Calculated properties

[r²SCAN+rVV10] rock-salt barium telluride: calculated density = 5.10 g cm⁻³, E_hull (compound itself excluded from the hull) = -314 meV atom⁻¹, cohesive energy Ec = 4.48 eV/atom [experiment: density = 5.13 g/cm³ (298 K), cohesive energy = 707 kJ/mol (heats of formation)]
[r²SCAN] ErCo2Si2 (I4/mmm): calculated density = 8.01 g cm⁻³, E_hull (compound itself excluded from the hull) = -94 meV atom⁻¹, Fermi-level density of states = 0.41 per eV per atom
[r²SCAN] HfMnSi (Pnma): volume per atom = 16 Å3/atom
[Boltzmann equation in r²SCAN+U] PtCrSbO6 (P4_2nm): κC/(κP + κC) at T = 300 K (r2SCAN+U phonon BTE) = 0.73 %, mean relative phonon linewidth at 300 K (BTE, r2SCAN+U) = 0.52 %
[phonons alone in PBEsol, with the spins held in order, at 300 K] MgCoNi (Amm2): phonon-limited electron MFP at 300 K = 17.7 nm, resistivity due to electron-phonon scattering at 300 K = 13.11 μΩ-cm
[r²SCAN] V4AlSn (Cmmm): net spin moment = 0.0 μ_B/atom
[r²SCAN] V8N (P4_2/mnm): volume per atom = 12 Å3/atom
[HSE] Rb4ZrTe4 (P4_2/nmc): volume per atom = 47 Å3/atom
[r²SCAN] Sc4ZrO (R-3m): volume per atom = 20 Å3/atom
[r²SCANh] barium orthovanadate (R-3m) (remark: without LO-TO splitting): highest phonon wavenumber at q = 0 (without LO–TO splitting) = 890 1/cm
[HSE] CaZn(CO3)2 (R-3): calculated energy gap = 6.2 eV
[r²SCAN+rVV10] YScSe3 (Pnma), temperature: 300: lattice contribution to the c-axis thermal conductivity at 300 K from Boltzmann transport theory at the r2SCAN level = 1.72 W/m-K